Computed values

otherwise H-covered Si(001)-2×1, band of the bend of SiH bonded to Ge and two Si (2 modes per cell) at the reacting site after the step GeH4(g) → GeH3* + H* (at the two atoms of one dimer (bare Si and bare Ge)), 2.4 nm² cell by rev-vdW-DF2 (remark: the product may have lower forms) -> harmonic freq. (intensity-weighted avg.) 593 cm^-1